Simulation summary

[DFT (r2SCAN)] fcc Cu Σ11 (332)[1-10] symmetric tilt grain boundary containing Zr solute, most stable site, one solute atom per 1.20 nm²: distance between the zirconium solute and its closest copper neighbor = 2.61 Å, atoms-in-molecules (AIM) charge of the Zr solute atom = 1.57 e, volume of the Voronoi polyhedron around the Zr solute = 14.5 Å3